With DFT-r2SCAN, we obtain for an O atom (bonded to 1 In, 1 Ga and 1 Zn; 2.76 Å from the defect) at an O vacancy holding two H (charge 0; as two H on metals; the missing O was bonded to 1 In, 1 Ga and 2 Zn; nearest metals Ga at 1.9 Å, Zn at 2.2 Å, In at 2.4 Å, Zn at 2.5 Å and Ga at 3.5 Å) in a-InGaZnO4 (cooling rate 3 K/ps) (remark: such values missed their lab check; a learned potential made the glass) a ¹⁷O QCC (C_Q) of 5.33 MHz and a η_Q of 0.85.